Calculated properties

compound & space group & case & theory & remark & result \\
\hline
amorphous In-Zn oxide (In:Zn = 1:5) & - & Zn atom (neighbours O at 1.92, 1.93, 1.93 and 1.99 Å; nearest metal Zn at 3.12 Å; 2.47 Å from the defect) at interstitial H (charge +1; as a hydroxyl; nearest metals Zn at 2.5 Å, Zn at 2.5 Å, Zn at 2.5 Å, Zn at 2.6 Å and Zn at 2.7 Å) & r²SCAN & such values missed their lab check; a learned potential made the glass & nuclear quadrupole coupling constant C_Q of ⁶⁷Zn -11.3 MHz; η (EFG) 0.55 \\
amorphous InGaZnO$_4$ cooled from the melt at 270 K/ps & - & In atom (with a share of the trapped electrons; neighbours O at 2.10, 2.24, 2.26 and 2.38 Å; nearest metal In at 2.95 Å; 2.73 Å from the defect) at an O vacancy holding one H (charge -1; as H on metal; the missing O was bonded to 2 In and 1 Ga; nearest metals Ga at 1.6 Å, In at 2.1 Å, In at 2.7 Å, Ga at 3.5 Å and Ga at 3.6 Å) & r²SCAN & a learned potential made the glass; it may ionize in a larger cell; metals trap two of the electrons, and in HSE06 such forms are almost never as stable as charge +1 & change in atomic-sphere s occupancy Δn$_s$ (same atom, with the defect minus without) 0.18 \\
amorphous TiO$_2$ surface with an OH density of 4.1 nm⁻² & - & reaction [C4H9S]* + Ti(NMe2)4 → NMe2* + [C4H9S]Ti(NMe2)3 (Ti(NMe2)4 = tetrakis(dimethylamido)titanium) at a full inhibitor layer of butanethiol (bound by BuSH + OH* → C4H9S* + H2O; 2.7 per nm²), simulation cell cross-section 1.46 nm² & rev-vdW-DF2//r2SCAN+rVV10 & not checked against measurements; one patch of a glass that a learned potential made & energy of the separated products relative to the separated reactants 0.22 eV \\
MoSi$_2$(10-11) surface reaction CH$_3$C(CH)CH$_2$* → CH$_3$C(CH)CH* + H* (hexagonal crystal structure, Si-terminated slab) & - & - & RPBE//rev-vdW-DF2 & not checked against measurements & reaction energy E$_{rxn}$, non-interacting separate adsorbates -0.24 eV \\
reaction Rh(hfac)(CO)2* → Rh(hfac)(CO)* + CO* on Rh(211) & - & hfac: hexafluoroacetylacetonate & optB88-vdW//rev-vdW-DF2 & the same calculation in rev-vdW-DF2 missed its lab check & activation barrier relative to the adsorbed reactant 0.19 eV; transition-state energy relative to the gas-phase reactant -3.74 eV \\
Al(CH3CH(CH2)CH3)(iPr-amd) adsorbed on Al/Ni-terminated NiAl(110) & - & iPr-amd: N,N'-diisopropylacetamidinate & RPBE//rev-vdW-DF2 & the same calculation in rev-vdW-DF2 missed its lab check & formation energy referenced to solid Al and gas-phase CH$_4$, NH$_3$ and H$_2$ 10.86 eV \\
bixbyite diindium trioxide & - & $\mathrm{Zn_{In}}$, charge 0, spin 1/2, on the In site with 6 O at a mean 2.19 Å, about C2 symmetry, nucleus: O with 4 In at 2.18 to 2.26 Å, 2.92 Å from the atom with the most spin, mean of 2 alike & HSE & a lower, rearranged state exists & ¹⁷O hyperfine coupling (A$_{xx}$ + A$_{yy}$ + A$_{zz}$)/3 -0.89 MHz; ¹⁷O dipolar hyperfine coupling T (A∥ = a$_{iso}$ + 2T) -4.69 MHz; C$_Q$(¹⁷O) 2.14 MHz; quadrupole asymmetry parameter 0.78; Voronoi spin population of the atom 0.025 electrons; local p-channel spin population (PAW-sphere projection) 0.024 electrons \\
gallium mononitride (GaN) & - & $\mathrm{Er_{Ga}}$, charge state 0, orientational average & PBEsol (partly with r2SCAN force constants) + T-matrix and Boltzmann transport & the same calculation in r2SCAN missed its lab check; from a small supercell, whose images affect the defect strongly & critical defect concentration for a 10% drop in κ$_L$ at room temperature 3.2e+18 cm⁻³; critical defect concentration for a 50% drop in κ$_L$ at room temperature 6.4e+19 cm⁻³ \\
the reaction Ta(C2H4)I4* → TaI4* + C2H4* on Al-terminated Al3Ta(110) & - & - & r2SCAN+rVV10//rev-vdW-DF2 & this method puts whole depositions too far uphill & reaction energy E$_{rxn}$, non-interacting separate adsorbates -0.64 eV \\
SiMe3(NMe2) adsorbed on Si(100)-(2×1), with one NH2 and one H on each dimer, and every NH2 on the same side of the row & - & undissociated, 0.85 molecules/nm² & ωB97M-V//r2SCAN+rVV10 & not checked against measurements & adsorption energy, negative when adsorption is favourable -0.61 eV \\
amorphous In-Ga-Zn-O (In:Ga:Zn = 3:1:2) & - & O atom (neighbours Ga at 1.87 Å (which has 4 O), Zn at 2.19 Å (4 O), In at 2.31 Å (5 O), In at 2.35 Å (5 O); 2.79 Å from the defect) at an O vacancy (charge +2; the missing O was bonded to 3 In and 1 Zn; nearest metals In at 2.4 Å, In at 2.4 Å, In at 2.4 Å, Zn at 2.9 Å and In at 3.2 Å) & LAK on r2SCAN geometries & such values missed their lab check; a learned potential made the glass; the sign means little, as η is near 1 & C_Q(¹⁷O) 3.73 MHz; η (EFG) 0.99 \\
ferroelectric lithium metaniobate & R3c, rhombohedral & $\mathrm{Ru_{Li}}$, each chemical potential set to the energy per atom of the pure element & rev-vdW-DF2 with HSE06 band edges & not checked against measurements & defect formation energy E^f for a mid-gap Fermi level 2.99 eV; equilibrium charge state for a mid-gap Fermi level 3 e \\
dissociation of YCl$_3$(C$_2$H$_4$) into YCl$_2$(C$_2$H$_4$) and Cl in the gas phase & - & - & CCSD(T)//ωB97X-D3(BJ) & not checked against measurements & 0 K bond dissociation energy 4.91 eV \\
amorphous In-Zn oxide (In:Zn = 1:3) & - & O atom (bonded to 1 In and 3 Zn; 2.66 Å from the defect) at an O vacancy holding two H (charge 0; as two H on metals; the missing O was bonded to 3 In and 1 Zn; nearest metals In at 2.1 Å, Zn at 2.1 Å, In at 2.2 Å, In at 2.6 Å and Zn at 2.9 Å) & LAK on r2SCAN geometries & such values missed their lab check; a learned potential made the glass & C_Q(¹⁷O) 3.39 MHz \\
fluorinated silicate glass (SiOF) containing 7 at.% F (Si$_{36}$F$_8$O$_{68}$ cell) & - & one Ne atom, guest stationary in the most stable position of one cell, its centre 2.92 Å from the nearest atom of the empty glass, nearest guest–host pair Ne–O at 2.94 Å & r2SCAN+rVV10 & the glass is a bond-switching model & net atomic charge on Ne (Bader) -0.02 e; maximum host-atom displacement 0.02 Å; strain energy of the glass network 0.00 eV \\
perovskite phase of LaYO$_3$ & - & sp. gr. Pnma, zero external stress & r2SCAN+rVV10 & not checked against measurements & mean La–X distance (X = bonded atom) 2.457 Å; d$_{min}$ of La bonds 2.359 Å; ECN of La 5.3; maximum displacement d$_{max}$ of La from its ideal site 0.31 Å; mean Y–X distance (X = bonded atom) 2.257 Å; d$_{min}$ of Y bonds 2.237 Å \\
RhSi & P213 & 0.2 at.% excess Rh & PBEsol + transition-state theory with r2SCAN vibrations & the same calculation in r2SCAN missed its lab check on diffusion in compounds; a lower path may exist & E$_a$ of the formula-unit net-transport diffusivity (not tracer) at 300 °C 1.11 eV; log10[D$_f$.u. (cm² s⁻¹)] for net mass transport of complete formula units, not tracer diffusion, at 100 °C -21.4; log10[D$_f$.u. (cm² s⁻¹)] for net mass transport of complete formula units, not tracer diffusion, at 300 °C -16.2; log10[D$_f$.u. (cm² s⁻¹)] for net mass transport of complete formula units, not tracer diffusion, at 400 °C -14.7 \\
gas-phase dissociative ionization e⁻ + SnH2Me2 → SnHMe2⁺ + H + 2 e⁻ & - & - & CCSD(T)//ωB97X-D3(BJ) & not checked against measurements & thermochemical threshold E$_{th}$(0 K) 9.97 eV \\
Ir(111) surface with a 1/4 ML (2×2) oxygen overlayer in fcc hollow sites & - & Ir atom (bonded to H and 9 C) of intact adsorbed (1,3-cyclohexadiene)(methylcyclopentadienyl)iridium, surface coverage 0.98 nm⁻² & r2SCAN ΔSCF on r2SCAN+rVV10 geometries & its lab check passed, but had no case like this; less sure for a transition metal in a compound & Ir 4f7/2 core-level binding energy (CLBE, Fermi-level reference, aligned to one measured peak) 61.89 eV; XPS chemical shift of Ir 4f7/2 from the substrate component 1.08 eV; Ir 4f7/2 XPS shift due to initial-state effects, measured from the substrate's own peak -0.36 eV; relaxation contribution to the Ir 4f7/2 chemical shift with respect to the substrate peak 1.44 eV \\
hexagonal tungsten monocarbide (WC) & P-6m2, hexagonal & suspended (0001)-oriented film, 1.28 nm in thickness,, thickness 9 atomic layers, two W-terminated surfaces, T = 300 K, I ∥ [1-100] & PBEsol + non-self-consistent spin-orbit coupling on rescaled r2SCAN geometries & not checked against measurements & Sharvin conductance per unit width with E$_F$ shifted by -0.2 eV 7.65 G₀/nm; Sharvin conductance per unit width with E$_F$ shifted by -0.1 eV 7.41 G₀/nm; Sharvin conductance per unit width with E$_F$ shifted by +0.1 eV 7.37 G₀/nm; Sharvin conductance per unit width with E$_F$ shifted by +0.2 eV 7.13 G₀/nm \\
Zn/Sn co-substituted wurtzite GaN with cation-site fractions of 4.17% Zn and 4.17% Sn & - & zero pressure, one Ga$_{44}$Zn$_2$Sn$_2$N$_{48}$ SQS & r2SCAN+rVV10 & not checked against measurements & unit-cell dimension a 3.193 Å; c lattice parameter 5.198 Å \\
single Ru adatom on α-cristobalite SiO2(101) with 4.9 Si-CH3 per nm² & - & without surface reaction & GGA-PBEsol & the same calculation in r2SCAN+rVV10 missed its lab check; rests on an intact structure that is metastable against reacting with the surface & energy gain on adsorption of an isolated atom, E(slab) + E(free atom) − E(adatom/slab) 1.58 eV \\
aluminium nitride (AlN) & - & $\mathrm{C_{N}}$, total magnetization (μB): 1 for q = 0, 0 for q = -1 & HISS & this level is far from its measurements; such barriers missed their lab check, and real ones can be far lower & Marcus hole-capture barrier, q = -1 0.47 eV \\
clean Ru(0001) & - & reaction Ru(tmm)(CO)3 → Ru(tmm)(CO)2* + CO* (Ru(tmm)(CO)3 = tricarbonyl(trimethylenemethane)ruthenium) at a full inhibitor layer of methanesulfonic acid (bound by MeSO3H → CH3SO3* + ½ H2; 5.7 per nm²), cell footprint 1.57 nm², gas pressure set to 10 Pa & transition-state theory on optB88-vdW//r2SCAN+rVV10 & not checked against measurements; a structure isn't fully relaxed; an inhibitor lifts off the surface, over an unknown barrier; from a constrained structure, not a true saddle; includes a rearrangement of the surface; the inhibitors move aside, over an unknown barrier; with estimated vibrations & log10 of the rate constant from the adsorbed state in s⁻¹ at 250 °C -31.4 \\